Calculated properties

GeH/PtTeSe bilayer by r2SCAN+rVV10 => binding energy 9.08 meV/Å², spacing 2.681 Å, interface dipole -0.07 eV
Nb3Te on 4H-SiC(000-1) by r²SCAN => interface energy 1.72 J/m²
P4/nmm LaOF (101)/1L-InSe stack by r2SCAN+rVV10 (remark: this method missed its lab check) => electronic permittivity of the film along the normal 3.41
Pm-3n V3Sb(100) on I4/mcm Ba3SiO5(001) by r2SCAN+rVV10 => shortest distance across 1.95 Å, interface dipole 3.52 eV